First-principles data

Q: What does SevenNet-l3i5 (machine-learned potential) give for GdScCu4 in P21/m?
A: The speed of sound (shear waves, polycrystal) is 1.502 km s⁻¹ and the Debye characteristic temperature from elastic data is 197.4 K.

Task: estimate the PET-OMAD-S (machine-learned potential) result for orthorhombic ordered Hf$_{0.75}$Zr$_{0.25}$Ru in Fmmm.
Answer: speed of sound (shear waves, polycrystal) 2.691 km s⁻¹ and Debye characteristic temperature from elastic data 350.6 K

Task: estimate the r²SCAN result for hexagonal Ni$_{7}$Zr in P$\bar{6}$m2 (using the NbNi$_{7}$ cell parameters).
Answer: speed of sound (shear waves, polycrystal) 2.699 km s⁻¹ and Debye characteristic temperature from elastic data 404.2 K

Task: estimate the GGA-PBEsol result for tetragonal FeRh$_{5}$ in P4/mmm.
Answer: speed of sound (shear waves, polycrystal) 3.601 km s⁻¹ and Debye characteristic temperature from elastic data 504.3 K

Q: What does GGA-PBEsol give for rhombohedral AlGa$_{4}$BN$_{6}$ in R3?
A: The speed of sound (shear waves, polycrystal) is 4.793 km s⁻¹ and the Debye characteristic temperature from elastic data is 731.8 K.

Task: estimate the r²SCAN result for orthorhombic SnInLaCa in Amm2.
Answer: speed of sound (shear waves, polycrystal) 2.246 km s⁻¹ and Debye characteristic temperature from elastic data 234.6 K

Task: estimate the GGA-PBEsol result for orthorhombic Au$_{2}$BaSiSe$_{4}$ in I222.
Answer: speed of sound (shear waves, polycrystal) 1.183 km s⁻¹ and Debye characteristic temperature from elastic data 133.4 K

Q: What does MACE-MPA-0 (machine-learned potential) give for orthorhombic Al$_{6}$Rh$_{2}$IrCo$_{2}$Ru in Fmm2?
A: The speed of sound (shear waves, polycrystal) is 3.739 km s⁻¹ and the Debye characteristic temperature from elastic data is 527.0 K.

Task: estimate the r²SCAN result for orthorhombic RhCoAs$_{2}$ in Pmc2$_{1}$.
Answer: speed of sound (shear waves, polycrystal) 2.941 km s⁻¹ and Debye characteristic temperature from elastic data 402.4 K

Task: estimate the GGA-PBEsol result for trigonal ordered Hf$_{0.5}$Zr$_{0.5}$Fe$_{2}$ in P$\bar{3}$m1.
Answer: speed of sound (shear waves, polycrystal) 2.810 km s⁻¹ and Debye characteristic temperature from elastic data 390.9 K

Q: What does GGA-PBEsol give for monoclinic AuAgK$_{2}$Se$_{2}$ in C2/m?
A: The speed of sound (shear waves, polycrystal) is 1.252 km s⁻¹ and the Debye characteristic temperature from elastic data is 135.7 K.

Q: What does r²SCAN give for ScPdLiAl in I-4m2?
A: The speed of sound (shear waves, polycrystal) is 3.182 km s⁻¹ and the Debye characteristic temperature from elastic data is 419.2 K.